[DFT-r2SCAN] gamma-CuTi-type AgTi: density = 7.55 g/cm³, energy above competing phases = -11 meV/atom, cohesive energy = 3.83 eV/atom, states at Fermi level = 0.33 per eV per atom
[derived from the RPA on the spins' coupling (on r²SCAN+U's orbitals)] manganese(II) tetrafluoroborate (Mn(BF4)2) (#62) (remark: too small to rank the orders): lead of the best antiparallel order over parallel spins by the RPA = 0.1 meV per magnetic atom
[DFT-r2SCAN] TiMnH4 (P4/mmm): magnetic moment = 0.0 μB per atom
[r²SCAN+rVV10] ScI2Br (C2/m): volume = 36 Å³ per atom
[DFT-r2SCAN] ordered Sn0.25Ge0.5Si0.25 (#122): density = 4.92 g/cm³, energy above competing phases = 38 meV/atom, cohesive energy = 3.88 eV/atom
[DFT-r2SCAN] BS3Th4 (#65): bulk modulus = 113 GPa
[DFT-r2SCAN] CdCo3N (#221): bulk modulus = 200 GPa
[DFT-r2SCAN] TlSe-type thallium indium disulfide (#140): magnetic moment = 0.0 μB per atom
[DFT-r2SCAN] O13Ti8 (#12): volume = 11 Å³ per atom
[PBEsol+DMFT at 600 K with U = 4.2 eV and a fixed double counting] Cs2AgNbTe4 (Fddd), u: 4.2, double counting: fixed, bands: pbesol, kelvin: 600: magnetic ions' share of the states at the poorer edge of the gap by DMFT, taken as 0 if there is no gap or a wide band sets it = 0.00 %
[AFQMC on cohesion (with the RPA's size correction)] MgP2 (#33): cohesive energy by AFQMC = 3.33 eV per atom, share of the cohesive energy that comes from correlation = 48 %
[r²SCAN+rVV10] K3TaTe4(310) surface (#217): surface energy = 0.4 J/m²
[DFT-r2SCAN] Zr2AlSi (Amm2): magnetic moment = 0.0 μB per atom
[DFT-r2SCAN] GdZnIn (P63/mmc): calculated band gap = 0.0 eV
[DFT-r2SCAN] Cu2Se3SiTeZn (#1): magnetic moment = 0.0 μB per atom
[DFT-r2SCAN] HgO6Pt3 (#65): volume = 12 Å³ per atom
[optB86b-vdW] InScTe3 (#36): formation energy = -0.7 eV per atom
[r²SCANh] Cr6O11 (#2): volume = 10 Å³ per atom
[r²SCAN+rVV10] calcium arsenate (Ca3(AsO4)2) (#166): shear modulus = 31 GPa, Young's modulus = 85 GPa
[r²SCAN+DMFT at 600 K with a fixed double counting, paramagnetic] Co3Fe3Ga6Zr (#2): paramagnet's gap by DMFT = 0.0 eV, largest instantaneous local moment along one axis by DMFT = 2.25 μB, paramagnet's largest lasting local moment along one axis by DMFT = 1.70 μB
[DFT-r2SCAN] Al17Co7Ti6 (#225): formation energy = -0.5 eV per atom
[DFT-r2SCAN] AlTi2Zn(110) surface (#123): surface energy = 1.8 J/m²
[DFT-HSE06] SrTa2N4 (Cmcm): calculated least direct gap = 1.40 eV, calculated band gap with spin-orbit coupling = 1.14 eV
[optB86b-vdW] ZrCuSiAs (P4/nmm): magnetic moment = 0.0 μB per atom
[DFT-r2SCAN] cubic cesium perchlorate: magnetic moment = 0.0 μB per atom
[r²SCAN+rVV10] cubic antiperovskite Ca3NSb(210) surface: surface energy = 1.2 J/m²
[r²SCAN+DMFT at 600 K, paramagnetic] CuNi3O6 (P-1), double counting: following, bands: r2scan, kelvin: 600: paramagnet's gap by DMFT = 0.0 eV, lasting local moment by DMFT = 0.88 μB, instantaneous local moment by DMFT = 1.317 μB
[rev-vdW-DF2] rhombohedral antimony(III) telluride (#166): density = 6.35 g/cm³, energy above competing phases = -31 meV/atom, states at Fermi level = 0.00 per eV per atom; vs expt.: density = 6.49 g/cm³
[DFT-HSE06] LiAs (P21/c): calculated band gap = 1.0 eV
[G₀W₀@r²SCAN] Ge2O6Zr (#162): calculated excess of the least direct gap over the band gap by G0W0, before the exciton = 0.21 eV
[DFT-PBEsol] Fe7Nb6 (#166): calculated band gap = 0.0 eV
[r²SCAN+rVV10] AgI4In(10-1) surface (#13): surface energy = 0.2 J/m²